DFT results

r²SCAN run on Mg5Re2N8 (Pm) finished: magnetic moment = 0.00 Bohr magnetons per atom
r²SCAN run on LiMgInF6 (P321) finished: magnetic moment = 0.00 Bohr magnetons per atom
r²SCAN run on BeHfN2 (P3m1) finished: magnetic moment = 0.00 Bohr magnetons per atom
r²SCAN run on Al4GeIrLuSi (R3m) finished: magnetic moment = 0.00 Bohr magnetons per atom
r²SCAN run on AgCa4Te5 (P3m1) finished: magnetic moment = 0.00 Bohr magnetons per atom
r²SCAN run on dihydroxyaluminum sodium carbonate (Imma) finished: magnetic moment = 0.00 Bohr magnetons per atom
r2SCAN+rVV10 run on Bi5Se8 (F-43m) (remark: the magnetic order is undecided) finished: magnetic moment = 0.06 Bohr magnetons per atom
r²SCAN run on Cu2I5V (Cm) (remark: the magnetic order is undecided) finished: magnetic moment = 0.34 Bohr magnetons per atom
r²SCAN run on Cu5O12PbPt2 (Pn-3) finished: magnetic moment = 0.15 Bohr magnetons per atom
r²SCAN run on lithium permanganate (Cmcm) finished: magnetic moment = 0.00 Bohr magnetons per atom
r2SCANh run on Mg3CdO4 (Pmn21) finished: magnetic moment = 0.00 Bohr magnetons per atom
r²SCAN run on B4Ni (R-3m) finished: magnetic moment = 0.00 Bohr magnetons per atom
r²SCAN run on Ba3Bi4O12 (Im-3m) finished: magnetic moment = 0.00 Bohr magnetons per atom
r2SCAN+rVV10 run on Cl2F5LaPb2 (C2/m) finished: magnetic moment = 0.00 Bohr magnetons per atom
r²SCAN run on Bi6TaO12 (R-3) finished: magnetic moment = 0.00 Bohr magnetons per atom
r2SCAN+U run on Li2MnO5Sc2 (C2/m) finished: magnetic moment = 0.00 Bohr magnetons per atom